Computed values

formula & space group & system & method & E_vac − E_CBM [eV] \\
\hline
GeN6Sr7 (1 1 2) surface & Pbcn & terminated by 2 Sr (out of Sr3N) over SrN (out of Sr3N) and Sr, from the bulk band edges & HSE06 & 0.15 \\
AlGa2Sb3 (0 0 1) surface & I-4m2 & terminated by a half-occupied layer of Ga over Sb and Al, from the bulk band edges & r2SCAN+rVV10 & 3.76 \\
HP2-S2Si (1 0 0) surface & - & terminated by a half-occupied layer of Si over 0.5 S (out of 2 S), 1.5 S (out of 2 S), a half-occupied layer of Si and S, from the bulk band edges & HSE06 & 3.19 \\
MnO4Sc2 (1 1 0) surface & Fd-3m & terminated by a half-occupied layer of O over a half-occupied layer of Sc, a half-occupied layer of O and MnScO2, from the bulk band edges & r2SCAN+U & 2.25 \\